Formula  Symmetry  Case  Method  Remark  Result
amorphous In-Ga-Zn-O (In:Ga:Zn = 5:1:6)  -  Zn atom (bonded to 3 O and 1 H; to 4 O without the defect; 1.73 Å from the defect) at an O vacancy holding one H (charge -1; as H on metal; the missing O was bonded to 4 Zn; nearest metals Zn at 1.8 Å, Zn at 1.9 Å, Zn at 2.1 Å, Zn at 2.1 Å and Ga at 3.5 Å)  HSE06 on r2SCAN geometries  such values missed their lab check; a learned potential made the glass; it may ionize in a larger cell; metals trap two of the electrons, and in HSE06 such forms are almost never as stable as charge +1  C_Q (e²qQ/h) of ⁶⁷Zn -18.9 MHz
wurtzite aluminium nitride  P63mc, #186  Ca–C defect pair (Ca(Al)–C(N)), in its lowest form at each charge  HSE06  the pair may not be bound; not checked against measurements  ε(-1/-2) − E_VBM at ΔV/V = -1.5% (hydrostatic) 3.300 eV; ε(-1/-2) − E_VBM at ΔV/V = +1.5% (hydrostatic) 3.251 eV; defect level E(-1/-2) − E_v, (001) biaxial strain of -2% 3.590 eV; defect level E(-1/-2) − E_v, (001) biaxial strain of +2% 2.959 eV; (-1/-2) charge transition level above the VBM at -1% strain under uniaxial stress along [100], most favorable defect orientation 3.336 eV; (-1/-2) charge transition level above the VBM at +1% strain under uniaxial stress along [100], most favorable defect orientation 3.217 eV
the reaction Ni(CH2CHCH2)(Cp)* → Ni(cyclo[CCHCHCHCH])(CH2CHCH2)* + H* on Al/Ni-terminated NiAl(110) precovered with 3.0 (Cp) per nm²  -  1.64 nm² cell  r2SCAN+rVV10//rev-vdW-DF2  the same calculation in rev-vdW-DF2 missed its lab check on clean surfaces' barriers  forward barrier E_a,fwd, referenced to the adsorbed reactant 1.55 eV; E_TS relative to the gas-phase reactant 0.95 eV
amorphous In-Ga-Zn oxide (In:Ga:Zn = 1:1:4)  -  O atom (bonded to 1 Ga and 3 Zn; 2.94 Å from the defect) at an O vacancy with one H 2.1 Å away (charge -1; as H on metal; the missing O was bonded to 1 Ga and 2 Zn; the metals nearest to the vacant site are Ga at 1.5 Å, Zn at 1.6 Å, Zn at 1.9 Å, Ga at 3.3 Å and Zn at 3.4 Å)  HSE06 on r2SCAN geometries  such values missed their lab check; a learned potential made the glass; it may ionize in a larger cell; metals trap two of the electrons, and in HSE06 such forms are almost never as stable as charge +1  ¹⁷O quadrupole coupling C_Q (eQV_zz/h) 2.80 MHz